First-principles data

When Cs₂LiInCl₆ (R3̄m, rhombohedral) is calculated with r2SCAN+rVV10, the shear modulus μ is 13.4 GPa, the E is 33.8 GPa, the Poisson ratio is 0.26, the mass per unit volume is 3.65 g/cm3, the bulk modulus B is 23.5 GPa and the Ranganathan–Ostoja-Starzewski anisotropy index is 0.16. We ran DFT (r2SCAN) on Rb₂H(BH₄) (Imm2, orthorhombic) and found that its electron effective mass along [001] is 0.92 mₑ, its effective mass of electrons along the crystallographic a axis is 1.5 mₑ and its electron effective mass along the b axis is 1.8 mₑ.